Simulation summary

LC-ωPBE-D3(BJ)/SMD//B3LYP-D4 gives the aqueous cleavage of the Mo-O bond of MoO2(OH)-OMoO2OH (a cluster model of MoO3) by H3PO4 (3 further explicit waters, etchant at 1 mol/L, a path on which the metal first binds the new group) (remark: this method missed its lab check; the change with temperature is unreliable; the metal has fewer neighbors than in many solids, so may react far more easily than its film; the metal may hold too few waters; ωB97M-V's barriers on metals are below measured ones; forms with a further bridge, which can be much lower, were left out) a log10 of the Eyring rate per bond in s⁻¹ (160 °C, 1 mol/L of etchant) of 7.1.

PBE0-D3(BJ)/SMD//B3LYP-D4 predicts that Si-Si oxidation in the Si(SiH3)2F-SiH3 silicon cluster model by H2SO5(aq) (3 additional explicit water molecules, 1 M preassociated etchant, stepwise oxidation) (remark: this method missed its lab check; the change with temperature is unreliable) has a log10 of the Eyring rate per bond in s⁻¹ (80 °C, 1 mol/L of preassociated etchant) of -3.3 and a log10 of the Eyring rate per bond in s⁻¹ (130 °C, 1 mol/L of preassociated etchant) of -2.5.

r²SCAN-D4/SMD//B3LYP-D4 gives H3O⁺-assisted cleavage of the Ge–N bond in GeF3-NHGe(OH)3 (a model cluster for the oxidized germanium nitride surface) by HF in water (explicit solvation by 3 extra waters, 1 molar etchant in preassociated form, associative channel) (remark: this method missed its lab check; the change with temperature is unreliable; rough, as its top isn't a saddle) a log10 of the Eyring rate per bond in s⁻¹ (80 °C, 1 mol/L of preassociated etchant) of 5.9.

PBE0-D3(BJ)/SMD//B3LYP-D4 gives the Si–H bond of the SiGe model cluster SiH(GeH3)2–H oxidized by aqueous CH3C(O)OOH in the presence of HF (one-step oxidation mechanism, with 3 additional explicit waters, etchant as a preformed complex at 1 M) (remark: this method missed its lab check; the change with temperature is unreliable) a log10 of the Eyring rate per bond in s⁻¹ (80 °C, 1 mol/L of preassociated etchant) of -6.1.

LC-ωPBE-D3(BJ)/SMD//B3LYP-D4 gives the Ta-O hydrolysis step in acidic wet etching of Ta2O5 (modeled by the TaO(OH)2-OTaO(OH)2 cluster) with aqueous H3O⁺ (2 extra explicit H2O, [etchant] = 1 M, hydrolysis pathway) (remark: this method missed its lab check; the change with temperature is unreliable; rough, as its top isn't a saddle; the metal has fewer neighbors than in many solids, so may react far more easily than its film; the metal may hold too few waters; ωB97M-V's barriers on metals are below measured ones; forms with a further bridge, which can be much lower, were left out) a log10 of the Eyring rate per bond in s⁻¹ (80 °C, 1 mol/L of etchant) of 4.6 and a log10 of the Eyring rate per bond in s⁻¹ (160 °C, 1 mol/L of etchant) of 6.2.

ωB97M-V/C-PCM//B3LYP-D4 gives the Ga-N hydrolysis step in acidic wet etching of GaN (modeled by the GaF2(H2O)-NHGa(OH)2(H2O) cluster) with aqueous H3O⁺ (3 extra explicit H2O, [etchant] = 1 M, hydrolysis pathway) (remark: this method missed its lab check; the change with temperature is unreliable; the metal has fewer neighbors than in many solids, so may react far more easily than its film; the metal may hold too few waters; ωB97M-V's barriers on metals are below measured ones; forms with a further bridge, which can be much lower, were left out) a log10 of the Eyring rate per bond in s⁻¹ (80 °C, 1 mol/L of etchant) of 0.1 and a log10 of the Eyring rate per bond in s⁻¹ (160 °C, 1 mol/L of etchant) of 2.3.

ωB97M-V/C-PCM//B3LYP-D4 predicts that the aqueous cleavage of the Si-H bond in SiH(NH2)2-H (cluster model of H-rich nitride or polysilazane) by OH⁻ (3 additional explicit water molecules, 1 M etchant, associative mechanism) (remark: this method missed its lab check; the change with temperature is unreliable) has a log10 of the Eyring rate per bond in s⁻¹ (80 °C, 1 mol/L of etchant) of 2.1.

LC-ωPBE-D3(BJ)/SMD//B3LYP-D4 predicts that the aqueous cleavage of the Si-O bond of Si(OSiH3)2(O⁻)-OSiH3 (a cluster model of SiO2 in an alkali) by HF2⁻ (3 further explicit waters, etchant at 1 mol/L, associative path) (remark: this method missed its lab check; the change with temperature is unreliable; continuum solvation is poor at so high a charge) has a log10 of the Eyring rate per bond in s⁻¹ (80 °C, 1 mol/L of etchant) of 3.4.

ωB97M-V/C-PCM//B3LYP-D4 predicts that the Si-N bond-breaking reaction in wet etching of silicon nitride (modeled as a Si(OH)2F-NHSiH3 cluster) by aqueous OH⁻ with N(CH3)4⁺ (explicit solvation by 3 extra waters, 1 molar etchant in preassociated form, associative channel) (remark: this method missed its lab check; the change with temperature is unreliable; ωB97M-V's Si-N barriers are far below those from measured etch rates) has a log10 of the Eyring rate per bond in s⁻¹ (80 °C, 1 mol/L of preassociated etchant) of 5.6.

r²SCAN-D4/SMD//B3LYP-D4 gives the aqueous cleavage of the Si-N bond of Si(OSiH3)3-NHSiH3 (a cluster model of silicon oxynitride) by OH⁻ with N(CH3)4⁺ (3 further explicit waters, etchant at 1 mol/L, its parts already together, associative path) (remark: this method missed its lab check; the change with temperature is unreliable; ωB97M-V's Si-N barriers are far below those from measured etch rates) a log10 of the Eyring rate per bond in s⁻¹ (80 °C, 1 mol/L of preassociated etchant) of 5.6.

PBE0-D3(BJ)/SMD//B3LYP-D4 predicts that the Si-Ge hydrolysis step in acidic wet etching of SiGe (modeled by the SiH(GeH3)2-GeH3 cluster) with aqueous H3O⁺ (3 more waters included explicitly, 1 mol dm⁻³ etchant, proceeds directly with no adduct) (remark: this method missed its lab check; the change with temperature is unreliable; probably too high, as the hydronium must stay beside the bond; ωB97M-V's barriers for Ge and SiGe are far above those from measured etch rates) has a log10 of the Eyring rate per bond in s⁻¹ (80 °C, 1 mol/L of etchant) of -14.0 and a log10 of the Eyring rate per bond in s⁻¹ (160 °C, 1 mol/L of etchant) of -10.9.

PBE0-D3(BJ)/SMD//B3LYP-D4 predicts that water attack on cluster-modeled SiGe (Ge(SiH3)(OH)2-SiH3) with Ge-Si bond rupture in aqueous solution (no further explicit solvent waters, etchant at 1 M, direct pathway, no adduct) (remark: this method missed its lab check; the change with temperature is unreliable; ωB97M-V's barriers for Ge and SiGe are far above those from measured etch rates) has a log10 of the Eyring rate per bond in s⁻¹ (80 °C, in pure water) of -14.0 and a log10 of the Eyring rate per bond in s⁻¹ (160 °C, in pure water) of -9.8.

ωB97M-V/C-PCM//B3LYP-D4 gives the aqueous cleavage of the Si-N bond of SiF3-N(CH3)SiH3 (a cluster model of SiCN) by H3PO4 (3 further explicit waters, etchant at 1 mol/L, associative path) (remark: this method missed its lab check; the change with temperature is unreliable; rough, as its top isn't a saddle; ωB97M-V's Si-N barriers are far below those from measured etch rates) a log10 of the Eyring rate per bond in s⁻¹ (80 °C, 1 mol/L of etchant) of 5.4 and a log10 of the Eyring rate per bond in s⁻¹ (160 °C, 1 mol/L of etchant) of 5.1.

LC-ωPBE-D3(BJ)/SMD//B3LYP-D4 predicts that the aqueous cleavage of the Ge-Si bond of GeH2(SiH3)-SiH3 (a cluster model of SiGe) by OH⁻ (1 further explicit water, etchant at 1 mol/L, direct path with no adduct) (remark: this method missed its lab check; the change with temperature is unreliable; with so few waters the barrier may be far off; ωB97M-V's barriers for Ge and SiGe are far above those from measured etch rates) has a log10 of the Eyring rate per bond in s⁻¹ (80 °C, 1 mol/L of etchant) of -3.8.

r²SCAN-D4/SMD//B3LYP-D4 predicts that Si–O bond cleavage by HF in the low-k organosilicate cluster model Si(CH3)(OH)2-OSiH3 in aqueous solution (4 additional explicit water molecules, 1 M etchant, associative mechanism) (remark: this method missed its lab check; the change with temperature is unreliable) has a log10 of the Eyring rate per bond in s⁻¹ (80 °C, 1 mol/L of etchant) of 2.4.

r²SCAN-D4/SMD//B3LYP-D4 predicts that Si-Si oxidation in the SiH2(SiH3)-SiH3 silicon cluster model by H2SO5(aq) (one-step oxidation mechanism, with 3 additional explicit waters, etchant as a preformed complex at 1 M) (remark: this method missed its lab check; the change with temperature is unreliable; another saddle is lower in this method) has a log10 of the Eyring rate per bond in s⁻¹ (80 °C, 1 mol/L of preassociated etchant) of -1.9 and a log10 of the Eyring rate per bond in s⁻¹ (130 °C, 1 mol/L of preassociated etchant) of -1.2.

LC-ωPBE-D3(BJ)/SMD//B3LYP-D4 predicts that the aqueous cleavage of the Ge-Ge bond of GeH(OH)2-GeH3 (a cluster model of germanium) by water (helped by H3PO4) (3 further explicit waters, etchant at 1 mol/L, direct path with no adduct) (remark: this method missed its lab check; the change with temperature is unreliable; ωB97M-V's barriers for Ge and SiGe are far above those from measured etch rates) has a log10 of the Eyring rate per bond in s⁻¹ (80 °C, 1 mol/L of etchant) of -13.1 and a log10 of the Eyring rate per bond in s⁻¹ (160 °C, 1 mol/L of etchant) of -10.2.

PBE0-D3(BJ)/SMD//B3LYP-D4 gives ethylenediamine-assisted hydrolysis of the Si–C bond in the low-k organosilicate cluster model Si(OSiH3)2(OH)–CH3 in aqueous solution (3 additional explicit water molecules, 1 M etchant, associative mechanism) (remark: this method missed its lab check; the change with temperature is unreliable) a log10 of the Eyring rate per bond in s⁻¹ (80 °C, 1 mol/L of etchant) of -11.2.

LC-ωPBE-D3(BJ)/SMD//B3LYP-D4 gives the aqueous cleavage of the Ti-N bond of Ti(NH2)3-NHTi(NH2)3 (a cluster model of a nitrogen-rich nitride of Ti) by HF2⁻ (3 further explicit waters, etchant at 1 mol/L, a path on which the metal first binds the new group) (remark: this method missed its lab check; rough, as its top isn't a saddle; the metal has fewer neighbors than in many solids, so may react far more easily than its film; the metal may hold too few waters; ωB97M-V's barriers on metals are below measured ones; forms with a further bridge, which can be much lower, were left out) a log10 of the Eyring rate per bond in s⁻¹ (25 °C, 1 mol/L of etchant) of 4.0.

PBE0-D3(BJ)/SMD//B3LYP-D4 predicts that cleavage of Si-O in Si(CH2OH)(OH)2-OSiH3 by HF in water, Si(CH2OH)(OH)2-OSiH3 being a cluster model of either a low-k film or a silane monolayer (3 additional explicit water molecules, 1 M etchant, associative mechanism) (remark: this method missed its lab check; the change with temperature is unreliable) has a log10 of the Eyring rate per bond in s⁻¹ (80 °C, 1 mol/L of etchant) of 3.8.

r²SCAN-D4/SMD//B3LYP-D4 gives the aqueous cleavage of the Si-O bond of Si(OH)3-OB(OH)2 (a cluster model of borosilicate glass) by H2F3⁻ (3 further explicit waters, etchant at 1 mol/L, associative path) (remark: this method missed its lab check; the change with temperature is unreliable) a log10 of the Eyring rate per bond in s⁻¹ (80 °C, 1 mol/L of etchant) of 6.6.

PBE0-D3(BJ)/SMD//B3LYP-D4 predicts that HBr attack on a Zn(OH)(H2O)2-SH cluster representing ZnS with Zn–S bond rupture in aqueous medium (direct mechanism with no adduct intermediate, 3 additional explicit waters, preformed etchant complex at 1 mol/L) (remark: this method missed its lab check; the change with temperature is unreliable; the metal has fewer neighbors than in many solids, so may react far more easily than its film; the metal may hold too few waters; ωB97M-V's barriers on metals are below measured ones) has a log10 of the Eyring rate per bond in s⁻¹ (80 °C, 1 mol/L of preassociated etchant) of 2.7.

LC-ωPBE-D3(BJ)/SMD//B3LYP-D4 gives the cleavage by aqueous HF of the Hf–N bond in a Hf(OH)3-NHHf(OH)3 cluster modeling the oxidized surface of hafnium nitride (3 added explicit waters, c(etchant) = 1 mol/L, via initial addition of the new group to the metal) (remark: this method missed its lab check; the change with temperature is unreliable; the metal has fewer neighbors than in many solids, so may react far more easily than its film; the metal may hold too few waters; ωB97M-V's barriers on metals are below measured ones; forms with a further bridge, which can be much lower, were left out) a log10 of the Eyring rate per bond in s⁻¹ (80 °C, 1 mol/L of etchant) of 2.6.

LC-ωPBE-D3(BJ)/SMD//B3LYP-D4 predicts that the aqueous cleavage of the B-O bond of BF2-OSi(OH)3 (a cluster model of borosilicate glass) by HF with H3O⁺ (3 further explicit waters, etchant at 1 mol/L, its parts already together, associative path) (remark: this method missed its lab check; rough, as its top isn't a saddle) has a log10 of the Eyring rate per bond in s⁻¹ (25 °C, 1 mol/L of preassociated etchant) of 1.1.